Calculated properties

PBEsol run on Co2Rh3IrRu4 in C2 finished: density of states within about 0.4 eV of the Fermi energy = 1.141 states/eV per atom, spin polarization ratio near the Fermi energy = -2.04 %, maximum local spin moment = 0.950 Bohr magnetons, Ru2Rh2Co–Ru2Ir2Co mixing energy (Immm endmembers as reference) = -2.925 meV per atom
GFN1-xTB (tight binding) run on Si4C in I41/amd, silicon-site germanium (Ge_Si) (next to 2 C), substitution level 1/40 finished: density of states within about 0.4 eV of the Fermi energy = 0.128 states/eV per atom
MS0 run on Cu6AgPt in P4/mmm, neutral vacancy on the copper sublattice (V_Cu) (next to 4 Ag and 8 Cu), 32 atoms/cell finished: density of states within about 0.4 eV of the Fermi energy = 0.309 states/eV per atom
BLYP run on V3Mn in Fm-3m, (110) surface, 6.1 Å film finished: work function φ = 3.89 eV
PET-OMat-S (machine-learned potential) run on Nb13Sc2Ta15C15 in Cm, close dopant pair finished: pairwise interaction energy ΔE_int (positive = repulsive) = 0.107 eV
r2SCAN+rVV10 run on HfCoSi in Pnma, Au substituting for Co, 1 in 8 finished: density of states within about 0.4 eV of the Fermi energy = 0.621 states/eV per atom
PBEsol run on BaMnPF in P4/nmm, (100) surface, 7.9 Å film finished: work function φ = 2.86 eV
optPBE-vdW run on SrTlO2Br in P21/m, (001) surface, 16.4 Å film finished: E_vac − E_CBM = 3.64 eV
PBEsol+DMFT run on tetragonal zircon BiVO4 in I41/amd, Co substituting for Bi, 1 in 8 finished: maximum dynamically screened moment of a d shell in the paramagnetic state = 3.759 Bohr magnetons, largest instantaneous d-shell magnetic moment = 3.791 Bohr magnetons
HSE06 run on Ga3In4P7 in R3m, phosphorus-site silicon (Si_P) (site 7 of 7), substitution level 1/21 finished: substitutional energy = 2.11 eV
PBEsol run on Ba4Sr4SiGe3 in P-43m finished: formation enthalpy = -0.43 eV atom⁻¹
HSE06 run on ordered ScTe0.5S0.5 in P63/mmc, neutral vacancy on the scandium sublattice (V_Sc), 32 atoms per supercell, pure elements as reference (remark: doubtful: it includes the strain energy of another functional's geometry) finished: formation enthalpy = 1.33 eV